Calculated properties

| Crystal | System | Method | Remark | Result |
|---|---|---|---|---|
| amorphous InGaZnO4 of low density (5.24 g/cm³) | O atom (bonded to 2 Ga and 1 Zn; 2.93 Å from the defect) at an O vacancy holding one H (charge +1; as H on metal; the missing O was bonded to 2 Ga and 1 Zn; nearest metals Ga at 1.8 Å, Ga at 1.9 Å, Zn at 2.6 Å, Zn at 3.0 Å and Zn at 3.2 Å) | LAK on r²SCAN geometries | such values missed their lab check; a learned potential made the glass | oxygen-17 quadrupolar coupling C_Q 4.78 MHz |
| non-crystalline SiO₂ with 4.1 surface OH groups per square nanometer | ZrCl4 adsorbed on a full inhibitor layer of (dimethylamino)trimethylsilane (bound by SiMe3(NMe2) + H* → SiC3H9* + C2H7N; 2.8 per nm²), A = 1.45 nm² per cell | transition-state theory on rev-vdW-DF2//r²SCAN+rVV10 | not checked against measurements; one patch of a glass that a learned potential made; the slab has a lower form; with estimated vibrations | log10 k_des (k_des in s⁻¹) for desorption of the intact molecule at 150 °C 12.6 |
| a free-standing (011) film of 8 cation layers cut from monoclinic (P21/c) HfO2 | with 3 NH3 taken up on each face per 37 Å² cell | r²SCAN+rVV10 | not checked against measurements; sensitive to the arrangement of H | mean d(cation–OH) for OH bonded to 2 cations on the face with lower E_vac 2.18 Å; mean Bader charge on OH coordinated to 2 cations on the lower-vacuum-level side -0.70 e |
| formation of one Zn adatom and one surface-bound acac ligand from Zn(acac) adsorbed on Ru(0001) | acac: acetylacetonate | r²SCAN+rVV10//rev-vdW-DF2 | this method puts whole depositions too far uphill | reaction energy with each species adsorbed separately -0.04 eV |